According to DFT-r2SCAN, a Ga atom (bonded to 5 O; 3.98 Å from the defect) at an O vacancy with one H 2.9 Å away (charge -1; as H on metal; the missing O was bonded to 1 In and 2 Ga; the metals nearest to the vacant site are Ga at 1.4 Å, Ga at 1.6 Å, In at 2.2 Å, Ga at 2.8 Å and Ga at 3.5 Å) in a-InGaZnO (In:Ga:Zn = 2:3:1) (remark: such values missed their lab check; a learned potential made the glass; metals trap two of the electrons, and in HSE06 such forms are almost never as stable as charge +1; the sign means little, as η is near 1) has a gallium-71 quadrupolar coupling C_Q of -2.3 MHz and a quadrupolar asymmetry parameter η_Q of 0.90.